First-principles data

With DFT (PBEsol), we obtain for the (110) surface of TiNb2C2 (space group C2/c) (17.8 Å film) a near-Fermi-level density of states (DOS, window half-width ≈ 0.2 eV) of 0.556 states/eV per atom. Calculations on the (100) surface plane of titanium monosilicide (TiSi) (space group No. 65) (d_slab = 16.2 Å) with rVV10 (remark: doubtful) yield a near-Fermi-level density of states (DOS, window half-width ≈ 0.2 eV) of 0.630 states/eV per atom. With HSE06 hybrid DFT, we obtain for the (110) surface of Mg5AgSn4 (space group P4/mmm) (4.7 Å film) (remark: doubtful) a near-Fermi-level density of states (DOS, window half-width ≈ 0.2 eV) of 0.234 states/eV per atom. Calculations on the (110) surface of RuO2 (space group C2/m) (9.0 Å film) with HSE03 yield a near-Fermi-level density of states (DOS, window half-width ≈ 0.2 eV) of 0.271 states/eV per atom. With DFT (PBEsol), we obtain for the (10-10) surface of Ti2TaRu6Al3 (space group P-3m1) (3.7 Å film) a near-Fermi-level density of states (DOS, window half-width ≈ 0.2 eV) of 1.015 states/eV per atom. Calculations on a film with its surfaces parallel to the (001) planes of SiTaZr (≈7-Å-thick layer with the outermost Zr substituted by Hf, indices in the ordered crystal's lattice basis) with DFT-LDA yield a near-Fermi-level density of states (DOS, window half-width ≈ 0.2 eV) of 0.559 states/eV per atom. Calculations on TaMo5 (space group P-3m1) with rev-vdW-DF2 yield a near-Fermi-level density of states (DOS, window half-width ≈ 0.2 eV) of 0.552 states/eV per atom. With TASK, we obtain for the (110) surface plane of AlFeMnNb (space group No. 216) (d_slab = 6.2 Å) a near-Fermi-level density of states (DOS, window half-width ≈ 0.2 eV) of 0.592 states/eV per atom, a spin polarisation in the vicinity of the Fermi level of -33.85 % and a largest local spin magnetic moment μ_spin of 3.666 μB. Calculations on the (100) surface plane of LaPSc (space group No. 139) (d_slab = 8.3 Å) with rev-vdW-DF2 yield a near-Fermi-level density of states (DOS, window half-width ≈ 0.2 eV) of 1.239 states/eV per atom. With DFT (PBEsol), we obtain for Hf3NbCN2 (space group Imm2) a near-Fermi-level density of states (DOS, window half-width ≈ 0.2 eV) of 0.443 states/eV per atom. Calculations on the (110) surface plane of potassium hexabromoosmate (K2OsBr6) (space group No. 12) (d_slab = 11.7 Å) with optPBE-vdW yield a near-Fermi-level density of states (DOS, window half-width ≈ 0.2 eV) of 0.700 states/eV per atom, a spin polarisation in the vicinity of the Fermi level of -99.96 % and a largest local spin magnetic moment μ_spin of 1.430 μB. Calculations on the (001) surface of MoNiSi (space group Pnma) (10.4 Å film) with r2SCAN meta-GGA yield a near-Fermi-level density of states (DOS, window half-width ≈ 0.2 eV) of 0.693 states/eV per atom. Calculations on the (10-10) surface plane of Co5Ni (space group No. 189) (d_slab = 14.8 Å) with r2SCAN meta-GGA yield a near-Fermi-level density of states (DOS, window half-width ≈ 0.2 eV) of 0.787 states/eV per atom, a spin polarisation in the vicinity of the Fermi level of -66.02 % and a largest local spin magnetic moment μ_spin of 2.117 μB. With r2SCAN meta-GGA, we obtain for the (001) surface plane of CaLa4N4 (space group No. 87) (d_slab = 7.9 Å) a near-Fermi-level density of states (DOS, window half-width ≈ 0.2 eV) of 0.556 states/eV per atom. Calculations on the (100) surface plane of FeNi3 (space group No. 129) (d_slab = 7.3 Å) with BLYP yield a near-Fermi-level density of states (DOS, window half-width ≈ 0.2 eV) of 1.374 states/eV per atom, a spin polarisation in the vicinity of the Fermi level of -78.08 % and a largest local spin magnetic moment μ_spin of 2.900 μB. With r2SCAN+SOC, we obtain for the (100) surface plane of Bi2Ti (space group No. 70) (d_slab = 5.7 Å) a near-Fermi-level density of states (DOS, window half-width ≈ 0.2 eV) of 0.583 states/eV per atom. Calculations on the (10-10) surface plane of Ca2In3Rh (space group No. 194) (d_slab = 15.3 Å) with r2SCAN meta-GGA yield a near-Fermi-level density of states (DOS, window half-width ≈ 0.2 eV) of 0.542 states/eV per atom. With AM05, we obtain for a film with its surfaces parallel to the (110) planes of AgMg3Sr4 (approximately 11 Å thick, indexed in the unit cell of the ordered structure) a near-Fermi-level density of states (DOS, window half-width ≈ 0.2 eV) of 0.844 states/eV per atom. Calculations on the (010) surface plane of Al2Co3Ti (space group No. 65) (d_slab = 6.1 Å) with BEEF-vdW yield a near-Fermi-level density of states (DOS, window half-width ≈ 0.2 eV) of 0.836 states/eV per atom and a largest local spin magnetic moment μ_spin of 0.000 μB. Calculations on Al4IrNiRu4 (space group No. 99) with MS-PBEl yield a near-Fermi-level density of states (DOS, window half-width ≈ 0.2 eV) of 0.765 states/eV per atom. Calculations on the (100) surface plane of Ag2InMg2 (space group No. 127) (d_slab = 11.3 Å) with mBEEF (remark: doubtful) yield a near-Fermi-level density of states (DOS, window half-width ≈ 0.2 eV) of 0.312 states/eV per atom. With DFT-LDA, we obtain for a film with its surfaces parallel to the (10-10) planes of Bi2PTi6 (≈12-Å-thick layer with the outermost Ti substituted by Zr, indices in the ordered crystal's lattice basis) (remark: doubtful: the average over energy may be far from the value at the Fermi level itself, and can even change the other way) a near-Fermi-level density of states (DOS, window half-width ≈ 0.2 eV) of 0.822 states/eV per atom. Calculations on the (101) surface plane of CaCu4Ni2 (space group No. 139) (d_slab = 3.8 Å) with HISS (remark: doubtful) yield a near-Fermi-level density of states (DOS, window half-width ≈ 0.2 eV) of 0.275 states/eV per atom. With TASK, we obtain for the (100) surface plane of LaRhScSi2 (space group No. 119) (d_slab = 8.3 Å) a near-Fermi-level density of states (DOS, window half-width ≈ 0.2 eV) of 0.593 states/eV per atom.